1. ZrNiF6 [R-3]: r2SCAN+U electron density of states mass 30 m_e, effective density of conduction states at 300 K 4.2e+21 per cm³, distance to the next conduction band of its spin 0.00 eV, hole mass 18 m_e, hole density of states mass 24 m_e, effective density of valence states at 300 K 3e+21 per cm³
2. Tl2KSbCl6 [R3]: r2SCAN+rVV10 electron density of states mass 1.4 m_e, effective density of conduction states at 300 K 4.2e+19 per cm³, distance to the next conduction band 0.74 eV, hole mass 5.3 m_e, hole density of states mass 4.5 m_e, effective density of valence states at 300 K 2.4e+20 per cm³
3. gadolinium(II) iodide [R3m]: r2SCAN+rVV10 electron density of states mass 21 m_e, effective density of conduction states at 300 K 2.5e+21 per cm³, distance to the next conduction band of its spin 0.01 eV, distance to the conduction bottom of the other spin 0.35 eV, hole mass 0.61 m_e, hole density of states mass 0.38 m_e
4. TcK2Br5Cl [I4mm]: r2SCAN+rVV10 electron density of states mass 2.7 m_e, effective density of conduction states at 300 K 1.1e+20 per cm³, distance to the next conduction band of its spin 0.11 eV, hole mass 2.1 m_e, hole density of states mass 4.2 m_e, effective density of valence states at 300 K 2.2e+20 per cm³
5. MoAg3O3F3 [R3]: DFT (r2SCAN) electron density of states mass 2.6 m_e, effective density of conduction states at 300 K 1e+20 per cm³, distance to the next conduction band 0.67 eV, hole mass 3.8 m_e, hole density of states mass 12 m_e, effective density of valence states at 300 K 1.1e+21 per cm³
6. Ga2NaCsH8 [R-3]: DFT (r2SCAN) electron density of states mass 1.6 m_e, effective density of conduction states at 300 K 5.3e+19 per cm³, distance to the next conduction band 0.62 eV, hole mass 3.2 m_e, hole density of states mass 8.1 m_e, effective density of valence states at 300 K 5.8e+20 per cm³
7. Sr3Fe2CmO8 [Amm2]: r2SCAN+U electron density of states mass 0.83 m_e, effective density of conduction states at 300 K 1.9e+19 per cm³, distance to the next conduction band of its spin 1.58 eV, hole mass 4.4 m_e, hole density of states mass 5.7 m_e, effective density of valence states at 300 K 3.4e+20 per cm³
8. C22H38N2O6S2 [P-1]: r2SCAN+rVV10 electron density of states mass 8.6 m_e, effective density of conduction states at 300 K 6.3e+20 per cm³, distance to the next conduction band 0.88 eV, hole mass 25 m_e, hole density of states mass 15 m_e, effective density of valence states at 300 K 1.4e+21 per cm³
9. CaTl2Cl3F [Immm]: r2SCAN+rVV10 electron density of states mass 1.3 m_e, effective density of conduction states at 300 K 3.7e+19 per cm³, distance to the next conduction band 0.68 eV, hole mass 0.88 m_e, hole density of states mass 1.5 m_e, effective density of valence states at 300 K 4.6e+19 per cm³
10. Sr2(C2HO4)2(C2O4)·2H2O [P21/c]: r2SCAN+rVV10 electron density of states mass 5.0 m_e, effective density of conduction states at 300 K 2.8e+20 per cm³, distance to the next conduction band 0.00 eV, hole mass 7.7 m_e, hole density of states mass 12 m_e, effective density of valence states at 300 K 1e+21 per cm³
11. C8H14N2O7 [P-1]: r2SCAN+rVV10 electron density of states mass 15 m_e, effective density of conduction states at 300 K 1.5e+21 per cm³, distance to the next conduction band 0.01 eV, hole mass 4.9 m_e, hole density of states mass 6.0 m_e, effective density of valence states at 300 K 3.6e+20 per cm³
12. PbEuO2H2Br2 [Cm]: DFT (r2SCAN) electron density of states mass 1.3 m_e, effective density of conduction states at 300 K 3.6e+19 per cm³, distance to the next conduction band of its spin 0.99 eV, distance to the conduction bottom of the other spin 0.04 eV, hole density of states mass 27 m_e, effective density of valence states at 300 K 3.5e+21 per cm³